{"compound": "Pt2Si", "space_group": "Pnma", "system": "on the lattice of Ni2Si", "method": "WC", "density of states within about 0.4 eV of the Fermi level [states/eV per atom]": 0.268}
{"compound": "cobalt nickel boride (CoNi2B3)", "space_group": "Amm2, No. 38", "method": "LDA", "density of states within about 0.4 eV of the Fermi level [states/eV per atom]": 0.410}
{"compound": "tantalum vanadium oxide (Ta3VO8)", "space_group": "P2/m, No. 10", "method": "LDA", "density of states within about 0.4 eV of the Fermi level [states/eV per atom]": 0.476, "spin polarisation near the Fermi level [%]": 31.76, "largest spin moment on one atom [μB]": 1.610}
{"compound": "V5B2Si", "space_group": "I4/mcm, No. 140", "system": "biaxially strained by -1.6% in the (100) plane", "method": "r²SCAN", "density of states within about 0.4 eV of the Fermi level [states/eV per atom]": 0.424, "energy relative to the unstrained cell [meV/atom]": 10.21, "mean in-plane stress, positive in tension [GPa]": -9.356}
{"compound": "MnCo", "space_group": "Amm2", "method": "r²SCAN", "density of states within about 0.4 eV of the Fermi level [states/eV per atom]": 0.883, "largest spin moment on one atom [μB]": 2.435}
{"compound": "hafnium niobium oxide (HfNb3O8)", "space_group": "C2/m, No. 12", "method": "GGA-PBE", "density of states within about 0.4 eV of the Fermi level [states/eV per atom]": 0.552}
{"compound": "indium silver oxide (InAgO)", "space_group": "P-42m, No. 111", "method": "r²SCAN", "density of states within about 0.4 eV of the Fermi level [states/eV per atom]": 0.184}
{"compound": "hafnium titanium tantalum silicide (HfTi2TaSi8)", "space_group": "Pm, No. 6", "method": "WC", "density of states within about 0.4 eV of the Fermi level [states/eV per atom]": 0.382}
{"compound": "PbSi2S", "space_group": "Cm, No. 8", "system": "under 4.5 GPa pressure", "method": "LDA", "remark": "doubtful", "density of states within about 0.4 eV of the Fermi level [states/eV per atom]": 0.284}
{"compound": "CoZn intermetallic", "space_group": "P6/mmm, No. 191", "system": "non-spin-polarized", "method": "WC", "remark": "doubtful", "density of states within about 0.4 eV of the Fermi level [states/eV per atom]": 1.427}
{"compound": "MnPt3", "space_group": "P4/mmm", "method": "vdW-DF2", "remark": "not the ground state", "density of states within about 0.4 eV of the Fermi level [states/eV per atom]": 0.881, "largest spin moment on one atom [μB]": 3.915, "lab value": "MnPt3 (Cu3Au type, Pm-3m): ordered moment 3.6 μB (for Mn, 77 K, atomically ordered)"}
{"compound": "Ti3Mo5N8", "space_group": "Pmm2", "system": "-1.5% uniaxial strain along [001]", "method": "r2SCAN+rVV10", "density of states within about 0.4 eV of the Fermi level [states/eV per atom]": 0.300}